Computed values

An Y–H defect pair (Y_{Hf}–H_{i}) in monoclinic HfO2 (P21/c) (N↑ − N↓ equivalent to 1 μB at q = -1 and 0 μB at q = -2, higher-lying local minimum at q = -2) was studied in DFT-r2SCAN (remark: one charge is never the lowest (negative U); the pair isn't bound at some charges; one charge would lose its carrier to a band; from an extrapolated curve; such values missed their lab check), where its energy released on relaxing charge state -2 from the equilibrium geometry of charge state -1 to its own equals 0.38 eV and its Huang–Rhys factor in charge state -2, starting from the geometry of charge state -1 equals 8.0.